Simulation summary

According to r2SCAN+rVV10, zinc-blende BiGa has a G of 24 GPa and a tensile modulus of 61 GPa.

According to Boltzmann equation in r2SCAN+rVV10, with Ag's mass set to 65, AgAlSeS in Cc (temperature: 300, mass of: Ag, mass: 65.0) has an average lattice thermal conductivity at 300 K (BTE, r2SCAN) with the atomic mass of one element changed of 0.90 W/(m K), a largest eigenvalue of κ_lat (r2SCAN, phonon BTE, T = 300 K, one element's mass altered) of 1.02 W/(m K), a minimum over directions of the lattice thermal conductivity κl at 300 K from r2SCAN Boltzmann transport with mass substitution on one element of 0.84 W/(m K), a r2SCAN-BTE phonon thermal conductivity anisotropy factor (highest/lowest direction) at 300 K after changing the atomic mass of one element of 1.21, an isotopically pure average lattice thermal conductivity at 300 K (r2SCAN, BTE, one element's mass changed) of 0.90 W/(m K) and a mean relative phonon linewidth at 300 K (BTE, r2SCAN, one element's mass changed) of 4.60 %.

At the linear response in r2SCAN level, HfZr5Zn4 in P4mm shows a total EPC strength of 0.37.

According to r2SCAN+rVV10, Bi2Ge3O9 in P63/m has a mass density of 6.31 g cm⁻³, a signed distance to the hull of all other phases (positive above) of 36 meV/atom and a crystal binding energy relative to isolated atoms of 4.76 eV per atom.

According to r2SCAN meta-GGA, the (010) surface plane of Lu₅SbTe₅ in C2/m, #12 has a WF of 3.3 eV.

At the r2SCAN+rVV10 level, the (001) surface plane of AlBa₃As₃ in Cmce, #64 shows a surface formation energy of 0.5 J/m².

At the r2SCAN+rVV10 level, Sr2CaMoO6 in P21/c shows a magnetic moment of 0.0 μB/atom.

According to r2SCAN, with independent particles, Bi₄Ba₁₀O₃ in I4/mmm, #139 has a k_film(193 nm) of 1.41, a thin-film refractive index (n) at λ = 193 nm of 1.06 and a thickness needed to block 193 nm light to OD 3 of 80 nm.

According to r2SCAN meta-GGA, Sr2VCl6 in P21/c (remark: the magnetic order is undecided) has a magnetic moment of 0.3 μB/atom.

According to r2SCAN meta-GGA, Al₄Ir₂Mn in R3̄m, #166 has a largest atom-resolved magnetic moment of 3.51 Bohr magnetons, a Js of 0.37 T, an unsigned degree of spin polarisation at EF of 29 % and a magnetic energy difference ΔE = E_other − EFM (lowest-energy other order) of 10 meV per magnetic atom.

According to Boltzmann equation in PBEsol, pseudobrookite TiFe₂O₅ (temperature: 300, grain: 50) has a mean frequency-normalised phonon broadening at 300 K from Boltzmann transport with the PBEsol functional of 4.55 % and a fraction of lattice thermal conductivity due to wave-like tunneling at 300 K from the Boltzmann transport equation with PBEsol of 11.97 %.

At the r2SCAN meta-GGA level, the (010) surface of LaBiO4 in C2/c shows a surface formation energy of 0.8 J/m².

According to r2SCAN+rVV10, HgAg₂SiSe₄ in Pc, #7 has a calculated energy band gap of 0.8 eV.

According to HSE06 hybrid DFT, TbCsS₂ in P6₃/mmc, #194 (remark: 4f levels left out) has a calculated minimum direct energy gap of 3.73 eV.

According to HSE06 hybrid DFT, Bi2SiO5 in C2/c has a magnetic moment of 0.0 μB/atom.

At the Boltzmann equation in the hybrid HSE06+D3 level, GaSbS₄ in P2/m, #10 (temperature: 300) shows a direction-averaged lattice thermal conductivity κ_lat at 300 K from the HSE06 phonon BTE of 7.20 W/(m K), a min. principal κL (300 K, BTE, HSE06) of 2.89 W/(m K), a HSE06 Boltzmann-transport lattice thermal conductivity anisotropy (highest/lowest direction) at 300 K of 3.48, a HSE06 mean relative line width of the phonon modes at 300 K from the Peierls-Boltzmann equation of 2.58 % and a ratio of coherences' conductivity κC to total lattice thermal conductivity at 300 K (Boltzmann equation, HSE06) of 2.51 %.

At the AMSET without the carriers' screening of phonons (r2SCAN's bands fitted to HSE06's, with spin-orbit coupling) level, MgGeSb₂ in I4̄2d, #122 shows a ratio of POP to total scattering rate for holes in the pristine crystal at T = 300 K of 92 %, a p-type power factor anisotropy at 300 K (AMSET, best-axis peak over worst-axis value at the same doping) of 1.4, a peak thermoelectric power factor (PF) for holes along the most favorable axis calculated with AMSET at 300 K of 18.0 μW/(cm K²), an AMSET-predicted p-type electrical conductivity at a carrier density of 10¹⁹ cm⁻³ and T = 300 K of 350 S/cm and an AMSET-calculated mobility at 300 K for a hole concentration of 10¹⁹ cm⁻³ of 219 cm² V⁻¹ s⁻¹.

At the r2SCAN meta-GGA level, Sb3O3Se in R-3 shows a mass density of 5.86 g cm⁻³, a signed distance to the hull of all other phases (positive above) of 184 meV/atom, a crystal binding energy relative to isolated atoms of 3.56 eV per atom and a total density of states (TDOS) at EF of 0.21 per eV per atom.

At the r2SCANh level, CdAg₂SiTeSe₃ in Cm, #8 shows a magnetic moment of 0.0 μB/atom.

At the the bands' velocities (r2SCAN, with PBEsol's spin-orbit correction) level, ThAuAl2 in Cmcm (spin-orbit: if heavy) shows an ωp (r2SCAN + SOC correction, if any) of 3.18 eV.

According to r2SCAN meta-GGA, Al₃Ni₄Ta in Im3̄m, #229 has a formation energy of -0.5 eV per atom.

According to r2SCAN+U, VNbO₄ in C2/m, #12 has a G of 53 GPa and a tensile modulus of 143 GPa.

At the r2SCAN meta-GGA level, Ga₂Bi₅O₁₂ in C2/m, #12 shows a ⟨ε2^inter⟩ (λ = 800–2500 nm) of 1.8, an average C_abs/V of a small sphere in water (λ = 700–1350 nm) of 2.32 μm² per μm³ and an average C_abs/V of a small sphere in water (λ = 400–700 nm) of 8.4 μm² per μm³.

According to r2SCAN meta-GGA, NbTlO₄ in P2/c, #13 has a lattice contribution to the thermal conductivity at 300 K, maximized over direction (Boltzmann equation, r2SCAN functional) of 6.90 W/(m K).

At the Boltzmann equation in r2SCAN+U, with Ra's mass set to 40.1 level, RaCu2O3 in Cmmm (temperature: 300, mass of: Ra, mass: 40.1) (remark: without scattering by spins) shows an orientation-averaged phonon thermal conductivity at 300 K from the Boltzmann transport equation using r²SCAN+U and a modified mass for one element of 8.48 W/(m K), a lattice thermal conductivity along the most conductive direction at 300 K from the Boltzmann transport equation (r2SCAN+U, atomic mass of one element changed) of 11.91 W/(m K), a lattice thermal conductivity along the least conductive direction at 300 K (BTE, r2SCAN+U, atomic mass of one element modified) of 3.87 W/(m K), a ratio of highest to lowest directional lattice thermal conductivity at 300 K from the Boltzmann transport equation with r2SCAN+U and a modified atomic mass for one element of 3.08, a r2SCAN+U BTE mean phonon thermal conductivity κph at 300 K with no isotope disorder and the mass of one element substituted of 8.52 W/(m K) and a r²SCAN+U phonon BTE thermal conductivity in the a direction at 300 K with a modified mass for one atomic species of 11.91 W/(m K).

According to an optimally tuned hybrid (PBE-based, with a spin-orbit correction), AgZnGaSe3 in Cm has a calculated band gap indirectness (E_dir − Eg) from the optimally tuned hybrid of 0.00 eV.

According to r2SCAN+rVV10, InI₇ in P1̄, #2 has a formation energy of -0.3 eV per atom.

At the r2SCAN+rVV10 level, VBa₂N₃ in Cmce, #64 shows a G of 34 GPa and a tensile modulus of 89 GPa.

According to HSE06 hybrid DFT, Ta₃AuO₈ in Ibam, #72 has a calculated minimum direct energy gap of 3.00 eV.

According to r2SCAN+rVV10, Zr₂As₂O₁₂S in Pc, #7 has a volume per atom of 15 Å3/atom.

At the r2SCAN+rVV10 level, BeHgS₂ in Pna2₁, #33 shows a G of 34 GPa and a tensile modulus of 89 GPa.

At the Boltzmann equation in r2SCAN level, GaZnAsS in R3m, #160 shows a proportion of κL due to wave-like phonon tunnelling at 300 K (Boltzmann equation, r2SCAN) of 0.54 %, an anisotropy factor κ_lat(max)/κ_lat(min) at T = 300 K from the BTE with the r2SCAN meta-GGA of 1.02, a κ_lat along the lowest-conductivity axis (T = 300 K, r²SCAN) of 20.0 W/(m K), a mean ratio of phonon line width to phonon frequency at 300 K (DFT-BTE, r2SCAN) of 1.42 % and an average lattice thermal conductivity at 300 K from the Boltzmann transport equation with r2SCAN of 20.29 W/(m K).